DFT results

1. SnGe5 (P3m1), at 1.5 GPa: PBEsol min. optical phonon freq. at Γ (imag. as negative) 42.51 cm⁻¹